Computed values

TlAlBr$_{4}$ in P2/c, monoclinic | r2SCAN+rVV10 shifted to the HSE06 gap | long-wavelength refractive index 1.89 | ε$_{inf}$ 3.56 | n at 589 nm 1.93 | long-wavelength refractive-index anisotropy 0.033 | birefringence (λ = 589 nm) 0.037 | Abbe coefficient 27
MgCoO$_{2}$ in P2$_{1}$/m, monoclinic | r2SCAN+U | elastic stiffness C46 11.2 GPa